Computed values

[r2SCAN] NbRh5Zn2 (I4/mmm): mean Bader effective charge Q_B of Nb = 1.52 e, mean Bader effective charge Q_B of Rh = -0.46 e, mean Bader effective charge Q_B of Zn = 0.39 e
[r2SCAN] Ba3GdIrO6 (R-3c): mean Bader effective charge Q_B of Ba = 1.53 e, mean Bader effective charge Q_B of Gd = 1.99 e, mean Bader effective charge Q_B of Ir = 1.24 e, mean Bader effective charge Q_B of O = -1.30 e
[r2SCAN] InCa4Si3 (Pmm2): mean Bader effective charge Q_B of Ca = 1.36 e, mean Bader effective charge Q_B of In = -1.16 e, mean Bader effective charge Q_B of Si = -1.42 e
[r2SCAN] Au6RhSc2 (C2/m): mean Bader effective charge Q_B of Sc = 1.69 e, mean Bader effective charge Q_B of Rh = -0.49 e, mean Bader effective charge Q_B of Au = -0.48 e
[r2SCAN] WY2O6 (P2_12_12_1): mean Bader effective charge Q_B of Y = 2.29 e, mean Bader effective charge Q_B of W = 3.14 e, mean Bader effective charge Q_B of O = -1.29 e
[r2SCAN] TiPrNaO4 (P4/nmm): mean Bader effective charge Q_B of Na = 0.89 e, mean Bader effective charge Q_B of Pr = 2.19 e, mean Bader effective charge Q_B of Ti = 2.27 e, mean Bader effective charge Q_B of O = -1.34 e
[r²SCAN+rVV10] C6H18SSi2 (C2/c): mean Bader effective charge Q_B of Si = 2.88 e, mean Bader effective charge Q_B of C = -0.80 e, mean Bader effective charge Q_B of H = 0.03 e, mean Bader effective charge Q_B of S = -1.45 e
[r2SCAN] UCuPb2S5 (Cmc2_1): mean Bader effective charge Q_B of Pb = 1.12 e, mean Bader effective charge Q_B of Cu = 0.53 e, mean Bader effective charge Q_B of U = 2.14 e, mean Bader effective charge Q_B of S = -0.98 e
[r2SCAN] CaYAlO4 (I4mm): mean Bader effective charge Q_B of Ca = 1.57 e, mean Bader effective charge Q_B of Y = 2.21 e, mean Bader effective charge Q_B of Al = 2.59 e, mean Bader effective charge Q_B of O = -1.59 e
[r2SCAN] MnRuSi2 (Pmma): mean Bader effective charge Q_B of Mn = -0.07 e, mean Bader effective charge Q_B of Ru = -0.91 e, mean Bader effective charge Q_B of Si = 0.49 e
[r²SCAN+rVV10] ThY3Cs3Te8 (R-3m): mean Bader effective charge Q_B of Cs = 0.78 e, mean Bader effective charge Q_B of Y = 1.88 e, mean Bader effective charge Q_B of Th = 2.07 e, mean Bader effective charge Q_B of Te = -1.25 e
[r²SCAN+rVV10] V2NiS6 (C2/m): mean Bader effective charge Q_B of Ni = 0.51 e, mean Bader effective charge Q_B of V = 1.58 e, mean Bader effective charge Q_B of S = -0.61 e
[r2SCAN] Nb2FeRh9 (P4/mmm): mean Bader effective charge Q_B of Nb = 1.51 e, mean Bader effective charge Q_B of Fe = 0.77 e, mean Bader effective charge Q_B of Rh = -0.42 e
[r2SCAN] Fe5B2As (I4/mcm): mean Bader effective charge Q_B of Fe = 0.44 e, mean Bader effective charge Q_B of B = -0.67 e, mean Bader effective charge Q_B of As = -0.85 e
[r2SCAN] SnIn2Sc (P4/mmm): mean Bader effective charge Q_B of Sc = 1.41 e, mean Bader effective charge Q_B of In = -0.34 e, mean Bader effective charge Q_B of Sn = -0.73 e
[r2SCAN] YPtAl5 (P4/mmm): mean Bader effective charge Q_B of Y = 1.31 e, mean Bader effective charge Q_B of Pt = -4.62 e, mean Bader effective charge Q_B of Al = 0.66 e
[r2SCAN] SnPt6Ba2Sb (C2/m): mean Bader effective charge Q_B of Ba = 1.40 e, mean Bader effective charge Q_B of Pt = -0.68 e, mean Bader effective charge Q_B of Sn = 0.73 e, mean Bader effective charge Q_B of Sb = 0.53 e
[r2SCAN] RhNi4Fe3 (Pmma): mean Bader effective charge Q_B of Fe = 0.42 e, mean Bader effective charge Q_B of Ni = -0.19 e, mean Bader effective charge Q_B of Rh = -0.51 e
[r2SCAN] Hf2PdZn16 (R3m): mean Bader effective charge Q_B of Hf = 1.50 e, mean Bader effective charge Q_B of Pd = -0.78 e, mean Bader effective charge Q_B of Zn = -0.14 e
[r²SCAN+rVV10] Al2SnSe4 (I4/m): mean Bader effective charge Q_B of Al = 2.23 e, mean Bader effective charge Q_B of Sn = 1.07 e, mean Bader effective charge Q_B of Se = -1.38 e
[r2SCAN] Cu2LaGeP (P4/nmm): mean Bader effective charge Q_B of La = 1.58 e, mean Bader effective charge Q_B of Cu = -0.03 e, mean Bader effective charge Q_B of Ge = -0.41 e, mean Bader effective charge Q_B of P = -1.11 e
[r²SCAN+U] Au2PdNiO4 (C2/m): mean Bader effective charge Q_B of Ni = 1.35 e, mean Bader effective charge Q_B of Pd = 1.42 e, mean Bader effective charge Q_B of Au = 0.50 e, mean Bader effective charge Q_B of O = -0.94 e
[r²SCAN+rVV10] HfAg2Rb2Te4 (C222): mean Bader effective charge Q_B of Rb = 0.81 e, mean Bader effective charge Q_B of Ag = 0.03 e, mean Bader effective charge Q_B of Hf = 1.72 e, mean Bader effective charge Q_B of Te = -0.85 e
[r2SCAN] NiCuSe2 (P-1): mean Bader effective charge Q_B of Cu = 0.47 e, mean Bader effective charge Q_B of Ni = 0.43 e, mean Bader effective charge Q_B of Se = -0.45 e